Calculated properties

We ran DFT (PBE) on the (11-20) surface of TaCu (P-6m2) (7.0 Å film) and found that its average distance from each atom to its closest neighbor is 2.607 Å, its slab thickness between the outermost nuclei is 5.372 Å and its smallest interatomic separation is 2.487 Å.
When the (0001) surface of alpha-quartz SiO2 (P3121) (5.5 Å film) is calculated with DFT (PBEsol), the average distance from each atom to its closest neighbor is 1.578 Å, the slab thickness between the outermost nuclei is 4.477 Å and the smallest interatomic separation is 1.525 Å.
When the (110) face of TiTaSi<sub>4</sub> (F222) (8.3 Å film) is calculated with DFT (PBE), the average distance from each atom to its closest neighbor is 2.526 Å, the slab thickness between the outermost nuclei is 7.312 Å and the smallest interatomic separation is 2.488 Å.
We ran DFT (PBE) on the (010) face of Sn<sub>2</sub>GeSeTe<sub>2</sub> (P2<sub>1</sub>/m) (6.5 Å film) and found that its average distance from each atom to its closest neighbor is 2.747 Å, its slab thickness between the outermost nuclei is 4.479 Å and its smallest interatomic separation is 2.349 Å.
We ran r2SCAN meta-GGA on the (001) face of cubic SrSi<sub>2</sub> (6.6 Å film) and found that its average distance from each atom to its closest neighbor is 2.625 Å, its slab thickness between the outermost nuclei is 5.193 Å and its smallest interatomic separation is 2.336 Å.
When the (100) surface of Ca2Au2Pb (P4/mbm) (11.7 Å film) is calculated with DFT-LDA, the average distance from each atom to its closest neighbor is 2.889 Å, the slab thickness between the outermost nuclei is 10.09 Å and the smallest interatomic separation is 2.795 Å.
When the (10-10) surface of Co2NiSi6 (P-3m1) (13.1 Å film) is calculated with DFT (PBEsol), the average distance from each atom to its closest neighbor is 2.271 Å, the slab thickness between the outermost nuclei is 11.86 Å and the smallest interatomic separation is 2.247 Å.
When the (100) face of beta-CsCrCl<sub>3</sub> (18.6 Å film) is calculated with r2SCAN meta-GGA (remark: not the ground state), the average distance from each atom to its closest neighbor is 2.636 Å, the slab thickness between the outermost nuclei is 16.74 Å and the smallest interatomic separation is 2.374 Å.
We ran DFT (PBEsol) on the (010) face of PdNiSi<sub>2</sub> (P2<sub>1</sub>/m) (6.8 Å film) and found that its average distance from each atom to its closest neighbor is 2.276 Å, its slab thickness between the outermost nuclei is 5.002 Å and its smallest interatomic separation is 2.206 Å.
We ran PBE+D3(BJ) on a nanosheet of WSeTe (Pnma) (1 layer) and found that its average distance from each atom to its closest neighbor is 2.598 Å, its out-of-plane distance between the outermost atoms is 3.797 Å, its a-axis length is 3.395 Å and its b is 5.853 Å.
When a nanosheet of CuTe<sub>2</sub>Br is calculated with DFT (PBE), the average distance from each atom to its closest neighbor is 2.520 Å, the out-of-plane distance between the outermost atoms is 3.080 Å, the b is 8.275 Å and the average distance d<sub>avg</sub> from Br to the 2 nearest atoms is 2.471 Å.
When the (110) face of chalcopyrite AgInSe<sub>2</sub> (12.9 Å film) is calculated with r2SCAN meta-GGA, the average distance from each atom to its closest neighbor is 2.583 Å, the slab thickness between the outermost nuclei is 11.87 Å and the smallest interatomic separation is 2.494 Å.
When the (001) surface of CoAl (C2/m) (3.9 Å film) is calculated with DFT (PBEsol), the average distance from each atom to its closest neighbor is 2.421 Å, the slab thickness between the outermost nuclei is 2.423 Å and the smallest interatomic separation is 2.419 Å.
When the (010) face of SnGe<sub>4</sub>Se<sub>2</sub>Te<sub>3</sub> (Cm) (4.1 Å film) is calculated with DFT (PBEsol), the average distance from each atom to its closest neighbor is 2.676 Å, the slab thickness between the outermost nuclei is 2.319 Å and the smallest interatomic separation is 2.540 Å.
When the (100) face of PdAu<sub>3</sub> (I4/mmm) (6.1 Å film) is calculated with DFT (PBEsol), the average distance from each atom to its closest neighbor is 2.809 Å, the slab thickness between the outermost nuclei is 4.053 Å and the smallest interatomic separation is 2.780 Å.
When the (110) face of ordered Ge<sub>0.5</sub>Si<sub>0.5</sub>O<sub>2</sub> (C222<sub>1</sub>) (15.0 Å film) is calculated with DFT (PBEsol), the average distance from each atom to its closest neighbor is 1.658 Å, the slab thickness between the outermost nuclei is 13.83 Å and the smallest interatomic separation is 1.613 Å.
When the (100) face of TaNbAsP (Imm2) (5.0 Å film) is calculated with DFT (PBEsol), the average distance from each atom to its closest neighbor is 2.474 Å, the slab thickness between the outermost nuclei is 3.697 Å and the smallest interatomic separation is 2.359 Å.
When the (001) face of MoGe<sub>2</sub> (Pnma) (8.5 Å film) is calculated with DFT (PBEsol), the average distance from each atom to its closest neighbor is 2.567 Å, the slab thickness between the outermost nuclei is 6.926 Å and the smallest interatomic separation is 2.513 Å.
We ran DFT (PBEsol) on the (110) face of Fe<sub>4</sub>Ni (I4/m) (8.9 Å film) and found that its average distance from each atom to its closest neighbor is 2.400 Å, its slab thickness between the outermost nuclei is 7.804 Å and its smallest interatomic separation is 2.385 Å.
We ran DFT (PBE) on the (11-20) face of RhPt (R-3m) (8.3 Å film) and found that its average distance from each atom to its closest neighbor is 2.653 Å, its slab thickness between the outermost nuclei is 6.775 Å and its smallest interatomic separation is 2.602 Å.
We ran DFT (PBEsol) on the (11-20) face of MnZnTe<sub>2</sub> (R3m) (4.3 Å film) (remark: not the ground state) and found that its average distance from each atom to its closest neighbor is 2.584 Å, its slab thickness between the outermost nuclei is 2.746 Å and its smallest interatomic separation is 2.559 Å.
When a nanosheet of rhombohedral Sb<sub>2</sub>Se<sub>3</sub> (R-3m) (2 layers) is calculated with PBE+D3(BJ), the average distance from each atom to its closest neighbor is 2.830 Å, the out-of-plane distance between the outermost atoms is 16.28 Å and the average interlayer spacing is 9.406 Å.
When the (10-10) surface of hcp Tc (P63/mmc) (7.1 Å film) is calculated with DFT (PBEsol), the average distance from each atom to its closest neighbor is 2.635 Å, the slab thickness between the outermost nuclei is 5.298 Å and the smallest interatomic separation is 2.621 Å.
We ran r2SCAN meta-GGA on the (110) face of vacancy-ordered double perovskite Cs<sub>2</sub>SnCl<sub>6</sub> (11.0 Å film) and found that its average distance from each atom to its closest neighbor is 2.709 Å, its slab thickness between the outermost nuclei is 10.80 Å and its smallest interatomic separation is 2.424 Å.